Q: What does r2SCAN+D3(BJ)+SOC give for an orthorhombic La5YIn6(001) slab [Immm] (8.2 Å thick film)?
A: The WF is 3.13 eV.